{"compound": "CoCu3Al4", "space_group": "P4/mmm", "method": "optB88-vdW", "remark": "doubtful: it includes the strain energy of another functional's geometry", "ΔE_f [eV/atom]": -0.27}
{"compound": "BaB2O3F2", "space_group": "P31m", "system": "on the lattice of PbB2O3F2", "method": "HSE06+BSE", "E_b (lowest direct exciton) [eV]": 1.158, "photon energy of the first optically allowed exciton resonance [eV]": 8.770, "refractive index at 589 nm including excitonic effects": 1.759}
{"compound": "C28H14O6", "space_group": "P21/c", "method": "SevenNet-0+D3(BJ) (machine-learned potential)", "ΔE_f [eV/atom]": -0.28}
{"compound": "Ir3Ni2", "space_group": "I4/mmm", "method": "MS-B86bl", "computed band gap E_g [eV]": 0.00}